Crystal & Space group & System & Functional & Remark & Result \\
\hline
Ga2SbS4 & I4/m, tetragonal & (100) surface, 14.4 Å thick layer & DFT (PBEsol) & - & density of states within about 0.2 eV of the Fermi level 0.596 states/eV per atom \\
D03 Mg3Pr & - & - & PBEsol+SOC & doubtful & density of states within about 0.2 eV of the Fermi level 1.827 states/eV per atom \\
Sr3CaZn2 & P4/mmm & - & vdW-DF3-opt1 & - & density of states within about 0.2 eV of the Fermi level 0.857 states/eV per atom \\
Ni2B & Pnma, orthorhombic & (001) surface, 9.3 Å thick layer & hybrid DFT (HSE06) & - & density of states within about 0.2 eV of the Fermi level 0.362 states/eV per atom \\
Fe2Co5Ge & Pbam & (100) surface, 7.3 Å film & DFT (PBEsol) & - & density of states within about 0.2 eV of the Fermi level 0.984 states/eV per atom; spin polarisation near the Fermi level -38.77 %; largest spin moment on one atom 2.917 μB \\
Mn2Zn5 & - & film with its surfaces parallel to the (001) planes, ~10 Å thick ({11-23} of the parent hexagonal lattice) & DFT (r2SCAN) & not the ground state & density of states within about 0.2 eV of the Fermi level 0.453 states/eV per atom; spin polarisation near the Fermi level -35.45 %; largest spin moment on one atom 4.287 μB \\
Ta3W4Cr & P4/mmm, tetragonal & (110) surface, 4.5 Å thick layer & DFT (PBEsol) & - & density of states within about 0.2 eV of the Fermi level 1.349 states/eV per atom \\
Pd7Ni5 & C2/m, monoclinic & (100) surface, 16.3 Å thick layer & SOGGA & - & density of states within about 0.2 eV of the Fermi level 1.634 states/eV per atom; spin polarisation near the Fermi level -71.84 %; largest spin moment on one atom 0.890 μB \\
Co2PdNi5 & R3m, rhombohedral & - & DFT (PBEsol) & - & density of states within about 0.2 eV of the Fermi level 1.384 states/eV per atom; spin polarisation near the Fermi level -74.82 %; shear modulus (Hill average) 106.1 GPa; Young's modulus (Hill average) 275.2 GPa; elastic constant C11 399.5 GPa; elastic constant C12 156.3 GPa \\
Ta2Nb5 & R-3m, rhombohedral & (0001) surface, 13.3 Å thick layer & vdW-DF3-opt2 & - & density of states within about 0.2 eV of the Fermi level 1.229 states/eV per atom \\
SrFeN2 & P21/c, monoclinic & (110) surface, 8.8 Å thick layer & hybrid DFT (HSE06) & - & density of states within about 0.2 eV of the Fermi level 0.176 states/eV per atom \\
LaScNi2Ga2 & P-3m1, trigonal & (10-10) surface, 11.0 Å thick layer & hybrid DFT (HSE06) & - & density of states within about 0.2 eV of the Fermi level 0.629 states/eV per atom \\